DFT results

| crystal | case | theory | remark | result |
|---|---|---|---|---|
| chlorine-passivated silicon (001) 2×1 surface having SB steps with rebonded edge atoms | reaction H(g) + Cl* → HCl(g) (abstraction by a radical) at a surface Si atom that is rebonded to a step, surface supercell of 4.73 nm² | HSE06-D3(BJ)//r²SCAN+rVV10 | r2SCAN+rVV10 missed its lab check on barriers | E_a (relative to the adsorbed state) 0.37 eV; E_TS − E(separated reactants) 0.34 eV; backward barrier from the adsorbed products 0.84 eV; overall energy barrier including desorption (largest rise from any state to a later one) 0.37 eV |
| hydroxylated monoclinic ZrO2(-111), with 4.5 bridging OH per nm² | reaction C5H7O2* + H2O → Hacac + OH* at a full inhibitor layer of acetylacetone (enol) (bound by Hacac + OH* → C5H7O2* + H2O; 3.0 per nm²), 1.33 nm² cell | r²SCAN+rVV10 | this method missed its lab check on layers' densities and losses | activation energy E_a referenced to the adsorbed state 1.53 eV; energy of the transition state with respect to the separated reactants 0.65 eV; reaction energy between isolated reactants and isolated products 0.95 eV |
| α-cristobalite SiO2(101) with 4.9 single silanols per nm² | etch step (*O)3SiF + HCl(g) → (*O)2SiClF + *OH (HCl breaking the Si-O back bond), 1.63 nm² cell | rev-vdW-DF2//r²SCAN+rVV10 | r2SCAN+rVV10 missed its lab check on barriers | activation energy E_a, referenced to the adsorbed state 1.55 eV; E_TS − E_separated reactants 1.09 eV; reverse barrier 0.22 eV |
| clean Si(001)-2×1 with one P atom just underneath the site | reaction SiH4(g) → SiH3* + H* (dissociative adsorption) at the two atoms of one dimer (bare Si and bare Si), surface supercell of 2.36 nm² | RPBE//r²SCAN+rVV10 | r2SCAN+rVV10 missed its lab check on barriers | E_a (relative to the adsorbed state) 0.30 eV; E_TS − E(separated reactants) 0.39 eV; reverse barrier 2.10 eV; energetic span of the reaction path (largest rise from any state to a later one) 0.39 eV |